Simulation summary

ωB97X-D3(BJ) predicts that the gas-phase oxidative addition RhCp + H2O → RhHCp(OH) has an oxygen–hydrogen distance across the broken bond in the product of 2.42 Å, a residual O···H Mayer bond order in the product after cleavage of that bond of 0.03, a Rh-O distance in the product (new bond) of 1.90 Å, a Mayer bond order of the new Rh-O bond in the product of 0.91, a Rh-H distance in the product (new bond) of 1.57 Å and a Mayer bond order of the new Rh-H bond in the product of 0.92.
transition-state theory on HSE06-D3(BJ)//r2SCAN+rVV10 predicts that the reaction Ru(tmm)(CO)3 → Ru(tmm)(CO)2* + CO (Ru(tmm)(CO)3 = tricarbonyl(trimethylenemethane)ruthenium) on amorphous Si3N4 with 4.3 F and 4.3 NH per nm² (1.16 nm² cell, gas at 10 Pa) (remark: r2SCAN+rVV10 missed its lab check on sticking probabilities; its edge-sharing tetrahedra may be unusually reactive; one patch of a glass that a learned potential made; the slab has a lower form; with estimated vibrations) has a log10 of the site-normalized net reaction rate in s⁻¹ at 150 °C, with competing channels neglected of -15.2, a log10 of the site-normalized net reaction rate in s⁻¹ at 250 °C, with competing channels neglected of -12.3, a log10 of the site-normalized net reaction rate in s⁻¹ at 350 °C, with competing channels neglected of -10.3 and a log10 of the site-normalized net reaction rate in s⁻¹ at 450 °C, with competing channels neglected of -8.8.
r2SCAN with semicore states predicts that a Zn atom (bonded to 5 O at 1.96 to 2.16 Å) in amorphous 4:2:3 indium-gallium-zinc oxide (sample 4, generated by quenching, no defect introduced) (remark: such values missed their lab check; a learned potential made the glass) has a zinc-67 quadrupolar coupling C_Q of -24.0 MHz.
r²SCAN predicts that Os replacing Au at the coherent twin interface with (111) twin plane in cubic Au (space group Fm-3m) (remark: not checked against measurements) has an E_seg at the site nearest the fault plane, negative for binding of 0.079 eV and a minimum segregation energy among sites near the fault, negative if attractive of 0.051 eV.